Computed values

* As4O7S in P-1: r2SCAN+D3(BJ) volume per atom 16.2 Å^3/atom
* SiSn in P63mc: HSE06 computed direct gap Eg,dir 0.776 eV, median optical excitation energy 3.774 eV